{"compound": "O vacancy whose neighbors include 2 N in place of 2 O, near the interface of a-Al2O3 on a-SiO2", "system": "0.6 angstroms inside the Al2O3 (amorphous) from interface 1", "method": "r²SCAN", "remark": "one site in one model; shallow levels aren't counted; involves a charge at which two N have bonded as N2 or its anion; the defect moves or rebonds away from this site; includes a wider rearrangement of the stack", "stable charge with the Fermi level at the VBM of amorphous Al2O3 [e]": 3, "stable charge with the Fermi level at the CBM of amorphous Al2O3 [e]": -2}